Computed values

near-interfacial V_O defect with one N atom added, a-Al2O3 on a-InGa3Zn2O8, 5.2 Å into the amorphous Al2O3 from interface 1; TASK (remark: one site in one model; shallow levels aren't counted); q(EF = E_VBM), a-InGa3Zn2O8: 3 e; most stable charge state when EF lies at the CBM of a-InGa3Zn2O8: -1 e
near-interfacial V_O defect with one N atom added, a-HfO2 on a-InGa3Zn2O8, 0.2 Å into the amorphous HfO2 from interface 1; HSE (remark: one site in one model; shallow levels aren't counted; the passivant doesn't stay bonded at the defect; includes a wider rearrangement of the stack); q(EF = E_VBM), a-InGa3Zn2O8: 4 e; most stable charge state when EF lies at the CBM of a-InGa3Zn2O8: 3 e